When monoclinic Ag2HgSiTeSe3 (space group Cm) is calculated with G0W0 with spin-orbit coupling, the calculated E_gap is 0.9 eV.
When orthorhombic Y2GaAs (space group Cmcm) is calculated with r2SCAN, the E_form is -1.3 eV per atom.
We ran derived from HSE06, and from the study of self-trapping (r2SCAN+rVV10, with the carrier's self-interaction removed), with any spin-orbit correction on PbCuAsO4 (space group P-1) and found that its calculated energy gap, corrected for any spin-orbit coupling, minus the depth of the self-trapped hole (STH) state measured from the VBM is 2.12 eV.
When 3R-CuAlO2 is calculated with r2SCAN+rVV10 (remark: no self-trapped carrier was found), the E_ST (hole) is 0.00 eV.
When trigonal V18Cr18Al18C17 (space group P-3m1) (ISPIN = 1) is calculated with r2SCAN, the D_calc is 5.20 g/cm^3, the cohesive energy of the solid is 5.11 eV per atom and the DOS at the Fermi level is 0.617 per eV per atom.
We ran r2SCAN+rVV10 on Tl3InS2 (space group P3m1) and found that its bulk modulus B is 20 GPa.
We ran r2SCAN on orthorhombic Hf24MnSi15 (space group Imm2) and found that its E_form is -0.8 eV per atom.
When tetragonal PbCu2MgSe4 (space group I-4) is calculated with r2SCAN, the magnetization M is 0.0 Bohr magnetons per atom.
We ran r2SCAN+rVV10 on rhombohedral RbBiTe2 (space group R-3m) and found that its D_calc is 5.97 g/cm^3, its energy above the lowest-energy combination of other phases is -38 meV per atom and its cohesive energy of the solid is 2.82 eV per atom.
When a (21-30)-oriented hexagonal Zr5In3Si surface (space group P6_3/mcm) is calculated with r2SCAN+rVV10, the γ_surf is 1.8 J/m2.
When tetragonal Cu2InAlSe4 (space group I-4) is calculated with HSE06, the calculated smallest valence-to-conduction band separation at the same k-point is 1.50 eV, the D_calc is 5.19 g/cm^3 and the energy above the lowest-energy combination of other phases is 3 meV per atom.
When triclinic Pr3CBr5 (space group P-1) is calculated with r2SCAN+rVV10, the D_calc is 4.99 g/cm^3 and the energy above the lowest-energy combination of other phases is -5 meV per atom.